Simulation summary

| Crystal | System | Theory | Remark | Stable charge state across the Si0.5Ge0.5 band gap [e] |
|---|---|---|---|---|
| O vacancy with added 2 F near the interface of SiO2 on Si0.5Ge0.5(001) strained to Si | within Si0.5Ge0.5, 0.3 Å from interface no. 1 | HSE06 | one site in one model; shallow levels aren't counted | 0.00 |